compound	space group	system	method	remark	substitution energy [eV]
TaNbSi	Fmmm	molybdenum atom occupying a tantalum lattice site, 1-in-12 replacement	DFT (PBEsol)	-	0.4
silicon dioxide	P6322	selenium atom occupying a silicon lattice site, 1-in-12 replacement	DFT (r2SCAN)	doubtful	9.4
Cu3AsS4	P-43m	tin atom occupying an arsenic lattice site, 1-in-4 replacement	r2SCAN-L	doubtful: it includes the strain energy of another functional's geometry	-1.3
BaSi4O9	P-6c2	cobalt atom occupying a silicon lattice site (6-fold site), 1-in-8 replacement	hybrid DFT (HSE06)	-	7.1
ZrTiSe4	P2/m	vanadium atom occupying a zirconium lattice site, 1-in-4 replacement	r2SCAN+D3(BJ)	-	2.4
InGa3Se3S	R3m	cadmium atom occupying a gallium lattice site (next to 1 Ga and 3 S), 1-in-12 replacement	PET-OMat-S+D3(BJ) (machine-learned potential)	-	0.6
Pb3Sn2S3Te2	Cm	selenium atom occupying a sulfur lattice site (next to 5 Pb and 1 Sn), 1-in-9 replacement	DFT (PBEsol)	-	0.0
SrRh2P2	P3221	ruthenium atom occupying a rhodium lattice site (site 2 of 2), 1-in-12 replacement	DFT (r2SCAN)	-	0.5
GaAl3PAs3	Pmm2	Zn substituting for Ga, 1 in 4	SCAN+rVV10	doubtful: it includes the strain energy of another functional's geometry	1.0
Ta3C2	R-3m	Zr substituting for Ta (6-fold site), 1 in 21	r2SCAN-L	doubtful: it includes the strain energy of another functional's geometry	-0.7
BaLaO	P4/nmm	carbon atom occupying an oxygen lattice site, 1-in-8 replacement	r2SCAN+rVV10	-	6.0
γ-gallium(II) selenide	R3m	zirconium atom occupying a gallium lattice site (site 1 of 2), 1-in-14 replacement	rVV10	-	0.7